Calculated properties

- hydroxylated anatase-phase TiO2(001) at a terminal OH density of 4.7 nm⁻², etch step HBr(g) → Br (on 1 Ti) + H (on 1 O) (HBr splitting its H-Br bond, starting over Ti and O), lateral cell area of 1.28 nm²: r2SCAN+rVV10 (remark: not checked against measurements; other bonds change too) energy of the same dissociation (from the separated reactants to its lowest product found, which may be bonded otherwise than in the equation) -0.71 eV